First-principles data

Calculations on C substituting for O in monoclinic hafnium dioxide (charge +1, spin 1/2, on the O site with 3 Hf at a mean 2.08 Å, about C1 symmetry, nucleus: O with 1 C at 1.46 Å and 3 Hf at 2.20 to 2.22 Å, 1.46 Å from the atom with the most spin) with HSE06 hybrid DFT yield a net p spin on the atom (in its PAW sphere) of 0.041 electrons.

With HSE06 hybrid DFT, we obtain for Pt substituting for Si in β-trisilicon tetranitride (charge -1, spin 1/2, about C1 symmetry, nucleus: N with 2 Si at 1.66 Å and 1 Pt at 2.12 Å, 2.12 Å from the atom with the most spin) a net p spin on the atom (in its PAW sphere) of 0.137 electrons.

With HSE06 hybrid DFT, we obtain for a pair made of Ga substituting for Si and N substituting for O in low quartz (silicon(IV) oxide) (charge +1, spin 1/2, about C1 symmetry, nucleus: O with 1 Si at 1.60 Å and 1 Ga at 1.77 Å, 2.67 Å from the atom with the most spin) a net p spin on the atom (in its PAW sphere) of 0.008 electrons.

With HSE06 hybrid DFT, we obtain for a pair made of C substituting for Al and H in an interstitial position in alpha-aluminium oxide (charge -1, spin 1/2, about C1 symmetry, nucleus: O with 3 Al at 1.75 to 1.83 Å, 2.31 Å from the atom with the most spin) (remark: this charge is never the stable one) a net p spin on the atom (in its PAW sphere) of 0.047 electrons.

Calculations on Fe substituting for Ga in monoclinic gallia (charge 0, spin 5/2, on the Ga site with 6 O at a mean 2.00 Å, about Cs symmetry, nucleus: O with 2 Ga at 1.83 Å and 1 Fe at 1.96 Å, 1.96 Å from the atom with the most spin) with HSE06 hybrid DFT yield a net p spin on the atom (in its PAW sphere) of 0.082 electrons.

Calculations on Cu substituting for Hf in ordered Hf0.5Zr0.5O2 [Pc, no. 7] (polar orthorhombic phase, Hf and Zr in alternate (001) planes, charge -2, spin 1/2, about C1 symmetry, nucleus: O with 1 Cu at 2.11 Å, 2 Zr at 2.13 to 2.23 Å and 1 Hf at 2.21 Å, 2.11 Å from the atom with the most spin) with HSE06 hybrid DFT yield a net p spin on the atom (in its PAW sphere) of 0.037 electrons.

Calculations on a pair made of Li substituting for Zn and H in an interstitial position in indium gallium zinc oxide [P2/m, no. 10] (Ga and Zn ordered in rows, charge +1, spin 1/2, about C1 symmetry, nucleus: O with 2 Ga at 1.97 to 1.98 Å and 1 Li at 2.01 Å, with the most spin) with HSE06 hybrid DFT yield a net p spin on the atom (in its PAW sphere) of 0.646 electrons.

With HSE06 hybrid DFT, we obtain for Cu substituting for Zr in m-zirconium oxide (charge +2, spin 3/2, about C1 symmetry, nucleus: O with 2 Zr at 2.08 to 2.11 Å and 1 O at 2.28 Å, 2.73 Å from the atom with the most spin) (remark: a lower, rearranged state exists; the ground state is unsure) a net p spin on the atom (in its PAW sphere) of 0.605 electrons.

With HSE06 hybrid DFT, we obtain for a pair made of a substitutional N impurity and a substitutional Sn impurity in elemental silicon (charge 0, spin 1/2, about C3v symmetry, nucleus: N with 3 Si at 1.86 to 1.87 Å, part of the defect, 2.84 Å from the atom with the most spin) a net p spin on the atom (in its PAW sphere) of 0.053 electrons.

Calculations on C on O's site next to a vacancy of O in bixbyite In2O3 [Ia-3] (charge +1, spin 1/2, about C1 symmetry, nucleus: O with 4 In at 2.16 to 2.21 Å, 2.93 Å from the atom with the most spin) with HSE06 hybrid DFT (remark: this charge is never the stable one) yield a net p spin on the atom (in its PAW sphere) of 0.036 electrons.

Calculations on Li substituting for Ga in gallium mononitride (charge -1, spin 1/2, about C3v symmetry, nucleus: Li with 3 N at 1.96 Å, part of the defect, 2.45 Å from the atom with the most spin) with HSE06 hybrid DFT yield a net p spin on the atom (in its PAW sphere) of 0.001 electrons.